Simulation summary

| Formula | System | Functional | Remark | Sn–O bond length [Å] | min. Sn-Br bond distance [Å] | Longest Sn–Br bond [Å] | Shortest adsorbate–surface Sn–O distance [Å] | Sn-O bond length to surface (max) [Å] | Vertical distance above the highest heavy atom of the adsorbate-free surface [Å] |
|---|---|---|---|---|---|---|---|---|---|
| am-InGaZnO4 with a surface OH concentration of 6.9 per nm² | Sn atom (in Br2HOSn; bonded to O and 2 Br, and to 3 O of the surface) of the adsorbed product of the step O-SnBr3* + H2O → O-SnBr2(OH)* + HBr (earlier: SnBr4 binds at O-H and loses Br as HBr), adsorbed at an areal density of 0.86/nm² | r2SCAN+rVV10 | one small patch, and a learned potential made the glass; the surface is metastable, as it has a lower form; the product may have lower forms | 2.14 | 2.50 | 2.54 | 2.10 | 2.13 | 0.3 |